Al2CoRh(110) slab [Fm-3m], d_slab = 16.4 Å by WC (remark: doubtful: it includes the strain energy of another functional's geometry) -> surface energy 2.11 J/m²
CdAg4Ge2S7 [Cc], Pd replacing Ag (Pd_Ag) (site 4 of 4), on 1 of 8 sublattice sites by r2SCAN -> net spin moment of the cell 1 μB, largest spin moment on one atom 0.492 μB
Pd4P(001) slab [I41/a], d_slab = 11.1 Å by HSE06 (remark: doubtful: it includes the strain energy of another functional's geometry) -> surface energy 1.40 J/m²
Ta4SnC2P [P-6m2], (11-20) surface, 8.1 Å film by r²SCAN+SOC -> density of states within about 0.2 eV of the Fermi level 0.493 states/eV per atom
Al2CuCr [P4/mmm], neutral antisite Al on the Cr sublattice (Al_Cr), pure-element reservoirs, 32-atom supercell by r2SCAN -> defect formation energy 0.95 eV
In2PdSc(001) slab [Cmcm], d_slab = 10.9 Å by HSE12s -> density of states within about 0.2 eV of the Fermi level 0.478 states/eV per atom
Zr2Hf4C3N3 [Pmm2], neutral N monovacancy (V_N) (site 2 of 3), 24 atoms per supercell by r2SCAN -> density of states within about 0.4 eV of the Fermi level 0.252 states/eV per atom
In2Ag6Au3, (001) slab, thickness ≈ 10 Å, indices referred to the ordered cell by LDA -> work function 4.75 eV
InCdRbCl6 [P312] by PBEsol -> shear modulus (Hill average) 6.39 GPa, Young's modulus (Hill average) 16.95 GPa, elastic constant C11 34.08 GPa, elastic constant C12 17.94 GPa, elastic constant C13 11.11 GPa
Al6MoNb(010) slab [C2/m], d_slab = 7.7 Å by r2SCAN -> mean distance to the nearest neighbour 2.639 Å, distance between the film's outermost nuclei 5.840 Å, shortest distance between two atoms 2.533 Å
AuLi2Ge [F-43m], neutral antisite Au on the Li sublattice (Au_Li) (next to 4 Ge and 4 Li), pure-element reservoirs, 32-atom supercell by PET-OMat-S (machine-learned potential) -> defect formation energy 0.83 eV
FeScSi [I4/mmm] by PBEsol -> elastic constant C33 193.5 GPa, elastic constant C44 49.38 GPa, Poisson's ratio (Hill average) 0.251, longitudinal speed of sound in a polycrystal 6.769 km/s, transverse speed of sound in a polycrystal 3.905 km/s, elastic Debye temperature 522.0 K